Q: What does hybrid DFT (HSE06) give for a (10-10) film of Sc₃Ru₂NiSn₃ (thickness t ≈ 13 Å (ordered-cell indices), Lu substitution at the outermost Sc sites)?
A: The calculated band-gap energy is 0.00 eV.

Task: estimate the DFT (r2SCAN) result for the MgHfPt₂Bi₂(110) surface (space group I-42d) (thickness t = 4.6 Å).
Answer: calculated band-gap energy 0.26 eV

Q: What does DFT (r2SCAN) give for In₆P₂As₃Sb (space group P2/m)?
A: The calculated band-gap energy is 0.00 eV.

Q: What does PBEsol+D3 give for RbLiCdS₂ (space group F222)?
A: The calculated band-gap energy is 1.98 eV.